{"formula": "F4 Mn1 Na1", "sg": "No. 14", "xc": "GGA-PBE", "min. Mn–1NN distance [Å]": 1.846, "distance from Mn to its farthest first-shell neighbor [Å]": 1.890}